Computed values

HgPSeS2, sheet
functional: PBEsol
mean nearest-neighbour (NN) spacing: 2.156 Å
thickness between the outermost atoms: 4.348 Å
unit cell dimension a: 6.298 Å
b lattice parameter: 6.333 Å
⟨dNN⟩ (P site, 3-fold coordination): 2.087 Å

orthorhombic ZnSiN2 in Pna21, +0.5% uniaxial strain along [100]
functional: MACE-MPA-0 (machine-learned potential)
E_strained − E_unstrained: 0.236 meV per atom
tension-positive uniaxial stress: 1.436 GPa

NbHfN2 in P4/mmm
functional: PBE
mean density of states in a window of roughly ±0.2 eV centred on EF: 0.426 states/eV per atom

MnCoNi6 in C2/m
functional: PBEsol
remark: doubtful: it includes the strain energy of another functional's geometry
formation energy from the elements: -0.01 eV atom⁻¹

KO3Br in R3m
functional: PBEsol
harmonic average of the effective mass of holes over crystal directions: 1.888 m₀

Al5InSb6 in C222, +1.2% uniaxial strain along [100]
functional: PBEsol
distance from aluminum to the furthest atom in its first coordination sphere: 2.689 Å
⟨ε⊥⟩: -0.394 %

W3ReS4Se4 in P3m1, at 4 GPa
functional: PBE+D3(BJ)
unit cell dimension a: 3.162 Å
c-axis lattice parameter: 24.05 Å
density: 9.428 g cm⁻³
mean nearest-neighbour (NN) spacing: 2.444 Å
⟨dNN⟩ (W site, 6-fold coordination): 2.457 Å

Al3PAs2 in P3m1, at 1 GPa
functional: revPBE+D3
theoretical band gap Eg: 1.47 eV